Calculated properties

formula  space group  method  electron mass parallel to the b-axis [m_e]  m_e* at 9° from a [m_e]  electron m* at 9° relative to the a–b plane normal [m_e]
C11H14N2O6S  P21  r2SCAN+rVV10  2.1  2.4  9.7